First-principles data

crystal, system, functional, remark, As–H separation at charge state +1 [Å], As-H stretch harmonic vibrational frequency in the +1 charge state [1/cm], "anharmonic ν̃(As–H) stretch, charge state +1 [1/cm]", "harmonic As–D stretching frequency, charge state +1 [1/cm]", "anharmonic As-D LVM wavenumber, q = +1 [1/cm]"
As on Ga's site with added H near the interface of Al2O3 on cation-terminated In0.5Ga0.5As(001), "in the In₀.₅Ga₀.₅As layer, 9.3 Å from its lower cation-terminated (001) boundary with Al₂O₃ (interface 2)", r²SCAN, one site in one model; the passivant doesn't stay bonded at the defect; this method missed its lab check, 1.520, 1991, 1861, 1418, 1350